DFT results

r²SCAN gives Ba5LiZn4 in P4/mmm, No. 123 an E_f of -0.13 eV per atom.
GGA-PBEsol predicts that full-Heusler ZrCo2Ga in Fm-3m has an E_f of -0.49 eV per atom.
r²SCAN gives Hf3VRh4 in I4/mmm, No. 139 (remark: doubtful) an E_f of -0.76 eV per atom.
r2SCAN+D4 gives HgCd3SeTe3 in Cm (remark: doubtful: it includes the strain energy of another functional's geometry) an E_f of -0.47 eV per atom.
GGA-PBEsol gives Ni3Ir2Co5 in P3m1, No. 156 an E_f of 0.08 eV per atom.
r²SCAN predicts that In5AgSeS7 in R3m, No. 160 has an E_f of -0.71 eV per atom.
GGA-PBEsol predicts that Mo4CoRh in F-43m, No. 216 has an E_f of 0.44 eV per atom.
r²SCAN predicts that Zr2HfCu3 in P4/mmm, No. 123 (remark: doubtful: the cells may be in different spin or electronic states, so their differences needn't come from the stated change) has an E_f of -0.10 eV per atom.
HSE06 predicts that CuBiO2 in P63/mmc, No. 194 has an E_f of -0.84 eV per atom.
r²SCAN predicts that Hf3TaAl2C2 in P-3m1, No. 164 has an E_f of -0.76 eV per atom.
vdW-DF2 gives WAlO4 in I41/a (remark: doubtful: it includes the strain energy of another functional's geometry) an E_f of -2.71 eV per atom.
MACE-MPA-0 (machine-learned potential) predicts that TiAu3 in Pmmn, No. 59 has an E_f of -0.33 eV per atom.